Formula  Space group  System  Functional  Remark  Result  measured
Hf2TiN3  Immm, #71  (001) face, slab thickness = 18.9 Å  DFT (PBE)  -  calculated band gap 0.00 eV  -
ZrNbMo2S8  P3m1, #156  Sb-on-Mo substitution (Sb_Mo) (site 2 of 2), 1 out of 6  GFN1-xTB (tight binding)  doubtful: it relaxed to a cell whose proportions differ from the given one's by over 8%  density of states within about 0.4 eV of the Fermi level 0.509 states/eV per atom  -
ZrSnO4  P2_1/c, #14  -  HSE06@PBE  -  calculated band gap 4.63 eV  -
ZrTa2C3  P-3m1, #164  -  vdW-DF-cx  -  density of states within about 0.2 eV of the Fermi level 0.284 states/eV per atom  -
InGaSe2  R3m, #160  free-standing 2D crystal, number of layers: 3  r2SCAN meta-GGA  doubtful  ionization energy 5.96 eV  -
wurtzite InAs  -  (10-10) face, slab thickness = 14.9 Å  PBE0+D3(BJ)  -  ionization energy 5.55 eV  InAs (F-43m): ionisation energy 5.3 eV (photoemission threshold)
Al2O3  R3m  (11-20) surface, 7.5 Å film  SCAN  -  ionization energy 6.98 eV  -
Fe4AlGaO8  F-43m  -  DFT (PBEsol)  -  largest spin moment on one atom 3.643 μB; energy of mixing from Fe2AlO4 and Fe2GaO4 in the Fd-3m structure 0.123 meV/atom  -
Cs4SnPb3I12  Im-3m  -  DFT (PBEsol)  -  formation energy -1.14 eV/atom  -
A15 V3Co  -  Ni-on-Co substitution (Ni_Co), 1 out of 8  DFT (PBEsol)  -  density of states within about 0.4 eV of the Fermi level 1.001 states/eV per atom  -
KTiPBr2  P-6m2, #187  -  DFT (PBEsol)  -  volume 27.7 Å³/atom  -
Al3GaTe2Se2  P3m1, #156  -  PET-OMat-S+D3(BJ) (machine-learned potential)  -  shear modulus (Hill average) 16.53 GPa; Young's modulus (Hill average) 41.31 GPa; highest zone-centre vibration of the computed cell 436.2 cm⁻¹; energy of mixing from Ga2TeSe and Al2TeSe in the P-6m2 structure -17.64 meV/atom  -
TiO2 (anatase)  -  (110) face, slab thickness = 5.4 Å  Buckingham (force field)  -  surface energy 2.16 J/m2  TiO2 (anatase, I41/amd): mean surface energy 0.74 J/m² (anhydrous surface)
CdZnTe2  I-42d, #122  (110) face, slab thickness = 11.1 Å  PET-OMat-S (machine-learned potential)  -  surface energy 0.22 J/m2  -
Si2SnGe  P4/mmm, #123  -  r2SCAN meta-GGA  -  calculated band gap 0.00 eV  -
InAl2Sb3  P3m1, #156  (11-20) face, slab thickness = 6.7 Å  DFT (PBE)  -  surface energy 0.47 J/m2  -
Ruddlesden–Popper Ba3Zr2O7  -  P-on-O substitution (P_O) (site 3 of 3), 1 out of 14  r2SCAN meta-GGA  -  lattice constant a 4.214 Å; lattice constant c 22.92 Å; mean distance from the doped site to its nearest neighbour 2.680 Å; change in volume per atom 5.361 %  -
W3Mo2Ge4Si6  I4mm  -  PET-OMat-S (machine-learned potential)  -  bulk modulus 182 GPa  -
Bi3SbTe6  Cm  sheet, 2 layers  r2SCAN+rVV10  doubtful  electron affinity 4.40 eV  -
In2AlP2As  Cm, #8  (010) face, slab thickness = 8.2 Å  PBE+D3  -  ionization energy 5.19 eV  -
AuGa2  Fm-3m, #225  (110) face, slab thickness = 8.8 Å  PBE+D3  doubtful  density of states within about 0.2 eV of the Fermi level 0.365 states/eV per atom  -
Ge2BiSbS5  Cm, #8  -  DFT-LDA  doubtful: it includes the strain energy of another functional's geometry  energy of mixing from Ge2Bi2S5 and Ge2Sb2S5 in the Cm structure 1.937 meV/atom  -
NiAl  P2_13, #198  -  r2SCAN meta-GGA  -  density of states within about 0.2 eV of the Fermi level 0.285 states/eV per atom  -
AgCuAs2Te2  Pmn2_1, #31  -  DFT (PBE)  -  volume 27.6 Å³/atom  -